Calculated properties

Within LDA, a substitutional tellurium impurity at the sulfur site (site 2 of 2) in ordered CuBS1.5Se0.5 in C2 (sublattice concentration 1/12) (remark: doubtful: it includes the strain energy of another functional's geometry) is found to have a substitutional energy of 2.07 eV. Within HSE06, the (11-20) surface of GaRu2Sc4Zn in R-3m (thickness t = 11.4 Å) is found to have a WF of 3.78 eV. The (100) surface of MgSb2Sn2 in Cmc21 (thickness t = 7.1 Å) was studied in r²SCAN, where its mean NN distance equals 2.884 Å, its distance between the top and bottom atomic planes of the slab equals 5.489 Å and its smallest interatomic separation equals 2.789 Å. Within PBEsol, CP2Sc4 in Pbam is found to have an atomic volume of 17.4 A^3/atom. Within HISS, the (110) surface of YAg2In in Fm-3m (9.7 Å film) is found to have a WF of 3.91 eV. Within SevenNet-l3i5 (machine-learned potential), CuNiPt7 in Imm2 is found to have an atomic volume of 14.8 A^3/atom. HfTiNiSi3 in Amm2 was studied in PBEsol, where its lattice parameter a equals 3.573 Å, its b equals 3.718 Å, its lattice parameter c equals 13.17 Å, its theoretical density equals 7.009 g cm⁻³, its mean NN distance equals 2.514 Å and its smallest interatomic separation equals 2.338 Å. A substitutional germanium impurity at the vanadium site in zircon-type lutetium orthovanadate (sublattice concentration 1/6) was studied in r2SCAN+D3(BJ), where its substitutional energy equals 5.39 eV.